{"compound": "a-Al2O3 with a surface OH coverage of 7.2 per nm²", "system": "reaction O-H* + WOCl4 → O-WOCl3* + HCl at a full inhibitor layer of (dimethylamino)trimethylsilane (bound by SiMe3(NMe2) + H* → SiC3H9* + C2H7N; 2.7 per nm²), less one molecule per cell,, 1.11 nm² supercell", "method": "rev-vdW-DF2//r2SCAN+rVV10", "remark": "not checked against measurements; one patch of a glass that a learned potential made; the slab has a lower form", "saddle-point energy relative to the isolated reactants [eV]": -0.60, "surface reaction barrier starting from the adsorbed state [eV]": 0.52, "ΔE‡ shift of the TS level by the inhibitor (inhibited − uninhibited, best site on each) [eV]": 0.49, "energy change of reaction from isolated reactants to adsorbed products [eV]": -1.32, "ΔEr for non-interacting reactants going to non-interacting products [eV]": -1.11}
{"compound": "clean copper (111) surface", "system": "reaction CoCp(CO)2 → Co(C5H5)(CO)* + CO* (CoCp(CO)2 = dicarbonyl(cyclopentadienyl)cobalt) at a full inhibitor layer of acetic acid (bound by AcOH → C2H3O2* + ½ H2; 6.7 per nm²), less one molecule per cell,, 1.48 nm² supercell", "method": "rev-vdW-DF2//r2SCAN+rVV10", "remark": "not checked against measurements; the inhibitors move aside, over an unknown barrier", "saddle-point energy relative to the isolated reactants [eV]": 1.46, "surface reaction barrier starting from the adsorbed state [eV]": 2.01, "ΔE‡ shift of the TS level by the inhibitor (inhibited − uninhibited, best site on each) [eV]": 2.06, "energy change of reaction from isolated reactants to adsorbed products [eV]": 1.08}
{"compound": "clean tungsten (110) surface", "system": "reaction MoF6 → MoF5* + F* at a full inhibitor layer of aniline (bound by aniline → C6H6N* + ½ H2; 2.7 per nm²), less one molecule per cell,, 1.48 nm² supercell", "method": "optB88-vdW//r2SCAN+rVV10", "remark": "not checked against measurements; an unconfirmed saddle", "saddle-point energy relative to the isolated reactants [eV]": -4.16, "surface reaction barrier starting from the adsorbed state [eV]": 0.11, "ΔE‡ shift of the TS level by the inhibitor (inhibited − uninhibited, best site on each) [eV]": -1.45}
{"compound": "bare TiN(100) slab", "system": "reaction CCTBA → Co2(CO)5(C6H10)* + CO* (CCTBA = dicobalt hexacarbonyl tert-butylacetylene) at a full inhibitor layer of butanethiol (bound by BuSH → C4H9S* + ½ H2; 5.6 per nm²), less one molecule per cell,, 1.78 nm² supercell", "method": "rev-vdW-DF2//r2SCAN+rVV10", "remark": "not checked against measurements; from a constrained structure, not a true saddle; the reference layer relaxed to a lower form", "saddle-point energy relative to the isolated reactants [eV]": 4.74, "ΔE‡ shift of the TS level by the inhibitor (inhibited − uninhibited, best site on each) [eV]": 6.14}
{"compound": "Cu2O(100) with a bridging OH density of 5.6 nm⁻², as a model of the native oxide on Cu", "system": "reaction Ru(EtCp)2 → C14H17Ru* + H* (by C-H scission, and then H2O leaves to the gas; Ru(EtCp)2 = bis(ethylcyclopentadienyl)ruthenium) at a full inhibitor layer of 3-hexyne (bound by hexyne + H* → C6H11*; 2.8 per nm²), 1.43 nm² supercell", "method": "r2SCAN+rVV10", "remark": "not checked against measurements; from a constrained structure, not a true saddle; the highest top is that of the by-product's leaving", "saddle-point energy relative to the isolated reactants [eV]": 1.79, "surface reaction barrier starting from the adsorbed state [eV]": 2.57, "energy of an earlier top, at which the bonds change (relative to the separated reactants) [eV]": 1.47}
{"compound": "W native oxide, modeled as a-WO3 with 4.1 OH/nm²", "system": "reaction Mo(PhEt)2 → Mo(PhEt)* + PhEt (Mo(PhEt)2 = bis(ethylbenzene)molybdenum), 1.46 nm² supercell", "method": "rev-vdW-DF2//r2SCAN+rVV10", "remark": "r2SCAN+rVV10 missed its lab check on barriers; a lower path may exist; from a constrained structure, not a true saddle; its electronic state is in doubt; one patch of a glass that a learned potential made", "saddle-point energy relative to the isolated reactants [eV]": -0.46}
{"compound": "clean ruthenium (0001) surface", "system": "reaction MeSO3H → O3SMe* + H* (by O-H scission; MeSO3H = methanesulfonic acid), 1.01 nm² supercell", "method": "optB88-vdW//r2SCAN+rVV10", "remark": "r2SCAN+rVV10 missed its lab check on barriers", "saddle-point energy relative to the isolated reactants [eV]": -0.79}
{"compound": "adsorbate-free (111) surface of CoSi2 whose outermost trilayer is Si-Co-Si", "system": "reaction [C6H6N]* + Ru(tmm)(CO)3 → [C6H6N]Ru(tmm)(CO)2* + CO (Ru(tmm)(CO)3 = tricarbonyl(trimethylenemethane)ruthenium) at a full inhibitor layer of aniline (bound by aniline → C6H6N* + H*; 3.6 per nm²), 1.10 nm² supercell", "method": "rev-vdW-DF2//r2SCAN+rVV10", "remark": "not checked against measurements; from a constrained structure, not a true saddle", "saddle-point energy relative to the isolated reactants [eV]": 4.79, "surface reaction barrier starting from the adsorbed state [eV]": 5.31}
{"compound": "bare TaN(100), cubic phase, distorted", "system": "reaction MoCl5 → MoCl4* + Cl* at a full inhibitor layer of 3-hexyne (bound by hexyne → C6H9* + ½ H2; 3.2 per nm²), 1.54 nm² supercell", "method": "rev-vdW-DF2//r2SCAN+rVV10", "remark": "not checked against measurements; from a constrained structure, not a true saddle; its electronic state is in doubt; the ideal slab's distortion is peculiar to this cell; the inhibitors move aside, over an unknown barrier; the top may be a constrained point on the way into the layer", "saddle-point energy relative to the isolated reactants [eV]": 0.69, "ΔE‡ shift of the TS level by the inhibitor (inhibited − uninhibited, best site on each) [eV]": 7.27}
{"compound": "a-InGaZnO4 with a surface OH coverage of 6.9 per nm²", "system": "reaction O-H* + MoOCl4 → O-MoOCl3* + HCl, 1.16 nm² supercell", "method": "optB88-vdW//r2SCAN+rVV10", "remark": "r2SCAN+rVV10 missed its lab check on barriers; a higher saddle may lie on the way; an unconfirmed saddle; one patch of a glass that a learned potential made; the slab has a lower form", "saddle-point energy relative to the isolated reactants [eV]": -0.72}
{"compound": "a-HfO2 with a surface OH coverage of 6.7 per nm²", "system": "reaction O-H* + HfCp(OMe)3 → O-Hf(OMe)3* + CpH (HfCp(OMe)3 = (cyclopentadienyl)trimethoxohafnium) at a full inhibitor layer of butanethiol (bound by BuSH + OH* → C4H9S* + H2O; 3.3 per nm²), 1.19 nm² supercell", "method": "rev-vdW-DF2//r2SCAN+rVV10", "remark": "not checked against measurements; one patch of a glass that a learned potential made", "saddle-point energy relative to the isolated reactants [eV]": 0.80, "surface reaction barrier starting from the adsorbed state [eV]": 1.45, "ΔE‡ shift of the TS level by the inhibitor (inhibited − uninhibited, best site on each) [eV]": 2.08, "energy change of reaction from isolated reactants to adsorbed products [eV]": 0.24, "ΔEr for non-interacting reactants going to non-interacting products [eV]": 0.62}
{"compound": "(0001) surface of wurtzite CoO bearing 5.7 bridging OH groups per square nanometre, representing cobalt native oxide", "system": "reaction O-H* + Ru(tmm)(CO)3 → O-Ru(CO)3(tmm·H)* (Ru(tmm)(CO)3 = tricarbonyl(trimethylenemethane)ruthenium) at a full inhibitor layer of 3-hexyne (bound by hexyne + H* → C6H11*; 2.8 per nm²), 1.40 nm² supercell", "method": "optB88-vdW//r2SCAN+rVV10", "remark": "not checked against measurements; from a constrained structure, not a true saddle; this method nearly closes the oxide's gap", "saddle-point energy relative to the isolated reactants [eV]": 3.09, "surface reaction barrier starting from the adsorbed state [eV]": 3.61, "ΔE‡ shift of the TS level by the inhibitor (inhibited − uninhibited, best site on each) [eV]": 2.93}
{"compound": "clean rhodium (111) surface", "system": "reaction Ru(tmm)(CO)3 → C7H5O3Ru* + H* (by C-H scission; Ru(tmm)(CO)3 = tricarbonyl(trimethylenemethane)ruthenium), 0.99 nm² supercell", "method": "RPBE//r2SCAN+rVV10", "remark": "r2SCAN+rVV10 missed its lab check on barriers; its electronic state is in doubt; other bonds change too; r2SCAN+rVV10's magnetism here may be an artefact", "saddle-point energy relative to the isolated reactants [eV]": -0.26, "maximum barrier from a local minimum on the reaction path [eV]": 0.30}
{"compound": "H-covered Si0.5Ge0.5(100)-(2×1) in which both atoms of every dimer carry one H each", "system": "reaction Ge-H* + RuO4 → Ge-(RuO4·H)*, 1.22 nm² supercell", "method": "r2SCAN+rVV10", "remark": "this method missed its lab check on barriers; one random arrangement of the alloy", "saddle-point energy relative to the isolated reactants [eV]": -0.34}
{"compound": "bare Ir(111)", "system": "reaction RuCp2 → C10H9Ru* + H* (by C-H scission; RuCp2 = bis(cyclopentadienyl)ruthenium), 1.02 nm² cell", "method": "r2SCAN+rVV10", "remark": "this method missed its lab check on barriers; a higher saddle may lie on the way", "saddle-point energy relative to the isolated reactants [eV]": -1.12}
{"compound": "clean C54-TiSi2(001)", "system": "reaction [C2H5O]* + Hf(NMe2)4 → NMe2* + [C2H5O]Hf(NMe2)3 (Hf(NMe2)4 = tetrakis(dimethylamido)hafnium) at a full inhibitor layer of ethanol (bound by EtOH → C2H5O* + H*; 5.1 per nm²), 1.57 nm² supercell", "method": "r2SCAN+rVV10", "remark": "not checked against measurements; a surface atom is drawn up, over an unknown barrier; from a constrained structure, not a true saddle; includes a rearrangement of the surface; the slab has a lower form; the top may be a constrained point on the way into the layer", "saddle-point energy relative to the isolated reactants [eV]": 0.38}